Simulation summary

Q: What does HSE06 give for Nb$_{5}$Te [Cmmm]?
A: The computed band gap is 0.0 eV.

Task: estimate the HSE06 result for a Ba$_{2}$Sr$_{6}$Ca(100) slab [C2/m] (slab thickness = 18.7 Å).
Answer: computed band gap 0.0 eV

Q: What does PBEsol give for MgCu$_{4}$P$_{2}$ [C2/m]?
A: The computed band gap is 0.0 eV.

Task: estimate the HSE06 result for the (110) surface of ZrV4Ru5 [P4/mmm] (8.4 Å film).
Answer: computed band gap 0.0 eV

Task: estimate the HSE06 result for Mo2STe2Se [Pm].
Answer: computed band gap 0.0 eV

Task: estimate the HSE06 result for a CsKZnSn(010) slab [Ama2] (slab thickness = 12.3 Å) (remark: doubtful: the gap is so narrow that the bands may be crossed or inverted).
Answer: computed band gap 0.1 eV

Q: What does HSE06 give for Ba$_{2}$Au$_{6}$ZnGa [R$\bar{3}$m]?
A: The computed band gap is 0.0 eV.

Q: What does evGW0@r²SCAN give for an atomically thin sheet of PtSe$_{2}$Br$_{2}$ [C2/m] (2L)?
A: The computed band gap is 1.8 eV.